{"compound": "WReS2Se2", "space_group": "Cm", "system": "two-dimensional crystal, 1L", "method": "MS-B86bl", "E_vac − EF [eV]": 4.02}
{"compound": "IrAuSn4(101)", "space_group": "P4/mmm", "system": "film thickness 7.5 Å", "method": "HSE06", "E_vac − EF [eV]": 4.30}
{"compound": "MgRh2Zn3(010)", "space_group": "P21/m", "system": "film thickness 6.0 Å", "method": "r²SCAN", "E_vac − EF [eV]": 4.46}
{"compound": "Ba2Sr2Ca3(001)", "space_group": "P-1", "system": "film thickness 17.4 Å", "method": "r²SCAN", "E_vac − EF [eV]": 2.67}
{"compound": "HfN", "system": "(11-20) film, about 8 Å thick, with Ti for the outermost Hf", "method": "HSE12", "E_vac − EF [eV]": 3.30}
{"compound": "Hf3Pd2In3(10-10)", "space_group": "P-62m", "system": "film thickness 12.9 Å", "method": "AM05", "E_vac − EF [eV]": 3.76}
{"compound": "ThCd2(11-20)", "space_group": "P6/mmm", "system": "film thickness 5.0 Å", "method": "PBEsol", "E_vac − EF [eV]": 4.00}
{"compound": "Cu3Al5(100)", "space_group": "C2/m", "system": "film thickness 9.2 Å", "method": "AM05", "E_vac − EF [eV]": 4.18}
{"compound": "NbNi4P2(001)", "space_group": "P42/mnm", "system": "film thickness 5.3 Å", "method": "SOGGA", "E_vac − EF [eV]": 4.74}
{"compound": "Y2Sb", "system": "slab model of the (001) surface, approx. thickness 8 Å, Lu instead of the outermost Y", "method": "HSE06", "E_vac − EF [eV]": 2.64}
{"compound": "VMo2CrN4(11-20)", "space_group": "P3m1", "system": "film thickness 6.9 Å", "method": "r2SCAN+rVV10", "E_vac − EF [eV]": 4.21}
{"compound": "Pd4AuCu", "space_group": "P4/mmm", "system": "(110) surface, 11.7 Å film", "method": "WC", "E_vac − EF [eV]": 5.21}
{"compound": "TiCo2Al3(110)", "space_group": "P4/mmm", "system": "film thickness 6.0 Å", "method": "HSE06", "E_vac − EF [eV]": 4.36}
{"compound": "Co2Pt(100)", "space_group": "C2/m", "system": "film thickness 15.4 Å", "method": "HSE06", "E_vac − EF [eV]": 4.49}
{"compound": "Zn2Ga3Al3(010)", "space_group": "Immm", "system": "film thickness 9.9 Å", "method": "vdW-DF3-opt2", "E_vac − EF [eV]": 4.57}
{"compound": "Ni2Sn3", "system": "(0001) film, about 12 Å thick, with In for the outermost Sn", "method": "r²SCAN", "E_vac − EF [eV]": 3.95}
{"compound": "CsCl-type VTc(110)", "system": "film thickness 8.5 Å", "method": "PBEsol", "E_vac − EF [eV]": 4.83}
{"compound": "AuZn5(010)", "space_group": "P21/m", "system": "film thickness 16.0 Å", "method": "r2SCAN+D3(BJ)", "E_vac − EF [eV]": 4.17}
{"compound": "Hf6Zr2N(111)", "space_group": "Fm-3m", "system": "film thickness 20.6 Å", "method": "vdW-DF3-opt2", "E_vac − EF [eV]": 4.60}
{"compound": "In2AlSb3(100)", "space_group": "Pmmn", "system": "film thickness 5.0 Å", "method": "HSE06", "remark": "doubtful", "E_vac − EF [eV]": 4.49}
{"compound": "SrCaSi4(100)", "space_group": "I-4m2", "system": "film thickness 6.5 Å", "method": "HSE03+SOC", "E_vac − EF [eV]": 3.56}
{"compound": "HfMoSi4", "space_group": "P4/mmm", "system": "(110) surface, 6.8 Å film", "method": "PBEsol", "E_vac − EF [eV]": 4.14}
{"compound": "BaAu2GaSi(100)", "space_group": "P4/nmm", "system": "film thickness 4.5 Å", "method": "HSE06", "remark": "doubtful", "E_vac − EF [eV]": 2.85}
{"compound": "SrCu2As2(100)", "space_group": "P4/nmm", "system": "film thickness 8.5 Å", "method": "HSE12s", "E_vac − EF [eV]": 4.24}
{"compound": "RbKSc2As2O", "space_group": "I4mm", "system": "(100) surface, 6.5 Å film", "method": "r²SCAN", "E_vac − EF [eV]": 2.97}
{"compound": "Zr4CN3(110)", "space_group": "P4/mmm", "system": "film thickness 6.9 Å", "method": "r²SCAN", "E_vac − EF [eV]": 2.35}
{"compound": "Ru3Co(0001)", "space_group": "P63/mmc", "system": "film thickness 8.3 Å", "method": "PBEsol", "E_vac − EF [eV]": 5.25}
{"compound": "ZrTaSi", "system": "slab model of the (001) surface, thickness t ≈ 7 Å (ordered-cell indices), Hf substitution at the outermost Zr sites", "method": "HSE03+SOC", "E_vac − EF [eV]": 3.30}
{"compound": "SrHgPb(11-20)", "space_group": "P63mc", "system": "film thickness 7.5 Å", "method": "PBEsol", "remark": "doubtful: this method may have relaxed the cell to another structure than the given one", "E_vac − EF [eV]": 3.69}
{"compound": "Co2CuAl3(110)", "space_group": "P4/mmm", "system": "film thickness 6.0 Å", "method": "SOGGA", "E_vac − EF [eV]": 4.79}
{"compound": "Y2GeAs", "system": "(010) film, about 11 Å thick (on the ordered crystal's own axes)", "method": "r²SCAN", "E_vac − EF [eV]": 3.84}
{"compound": "Sc2IrAl(110)", "space_group": "P4/mmm", "system": "film thickness 4.7 Å", "method": "r²SCAN", "E_vac − EF [eV]": 3.79}